First-principles data

Compound & System & Method & Remark & Result \\
\hline
interphase-boundary diffusion of Zn along coincidence-matched Mo(110)/β-Si$_{3}$N$_{4}$(0001) & commensurate 15:2 interface supercell, rotated 19.5°, Si$_{3}$N$_{4}$ strained 3.6%/1.5% & RPBE & the same calculation in r2SCAN missed its lab check; an idealized interface & Zn–V pair migration energy along [$\bar{1}$11] (Mo sites) 2.72 eV; Zn–V pair migration energy along [1$\bar{1}$2] (Mo sites) 2.72 eV; Zn interstitial(cy) migration barrier along [$\bar{1}$11] 2.85 eV; Zn interstitial(cy) migration barrier along [1$\bar{1}$2] 2.85 eV \\
diffusion of zinc along the Σ5 (210)[001] symmetrical tilt grain boundary in body-centered cubic molybdenum & - & PBEsol & the same calculation in r2SCAN missed its lab check; may depend on the cell's width & Zn–V pair migration energy along [1$\bar{2}$0] (Mo sites) 2.84 eV; Zn interstitial(cy) migration barrier along [001] 1.16 eV; Zn interstitial(cy) migration barrier along [1$\bar{2}$0] 2.16 eV \\